DFT results

Compound, Symmetry, Method, Mean bond length at the As site for 4-fold coordination [Å], Mean bond length at the Sb site for 4-fold coordination [Å]
B6Sb5As, "Cm, monoclinic", DFT (PBEsol), 2.105, 2.261